DFT results

With DFT-r2SCAN, we obtain for LaSc2Zn [P4/mmm] an energy width ΔE of the hyperbolic window of 0.22 eV and an avg. Im ε_inter for λ from 800 to 2500 nm of 36.
Calculations on AgOSc3 [Pm-3m] with DFT-r2SCAN yield an optical dielectric constant (real part, 633 nm) of 6.9 and an imaginary part of the dielectric function at 633 nm of 15.
Calculations on Al3Cu [P42/n] with DFT-r2SCAN yield a Cu 3d partial density of states at the Fermi level per eV per Cu atom of 0.075 and an Al 3p partial density of states at the Fermi level per eV per Al atom of 0.24.
With DFT-r2SCAN, we obtain for Ga2Ni9S2 [I-4m2] a bulk modulus of 167 GPa.
Calculations on La3PaRb3Se8 [R-3m] with r²SCAN+rVV10 yield a size of the spin moment per protactinium atom with spin-orbit interaction included of 0.88 μB.
With r²SCAN+rVV10, we obtain for AuCsNpS3 [Cmcm] a calculated lowest direct bandgap of 0.89 eV and a calculated energy gap including spin-orbit interaction of 0.77 eV.
With DFT-HSE06, we obtain for AsFeO5Pa [C2/c] a calculated energy gap of 3.13 eV.
With DFT-r2SCAN, we obtain for C2Ta3 [R-3m] a C11 of 546 GPa, a C12 of 136 GPa, a C13 of 184 GPa, a C33 of 529 GPa, a C44 of 169 GPa and a C14 of -43.5 GPa.
With DFT-r2SCAN, we obtain for GeHf2Zn [P21/m] a reflectivity for light of wavelength 450 nm of 40 %, a reflectivity for light of wavelength 550 nm of 44 %, a reflectivity for light of wavelength 633 nm of 43 % and a reflectivity for light of wavelength 650 nm of 43 %.
Calculations on AlBaGaO4 [C2] with DFT-r2SCAN yield a C11 of 123 GPa, a C12 of 63.6 GPa, a C13 of 49.9 GPa, a C22 of 117 GPa, a C23 of 49.7 GPa and a C33 of 139 GPa.
With DFT-r2SCAN, we obtain for Na2O12Te4W [C2/c] an electron effective mass m* of 3.00 m_0.
With r²SCAN+U, we obtain for CuFe3Ni2O24P6 [R3] a calculated energy gap of 0.00 eV.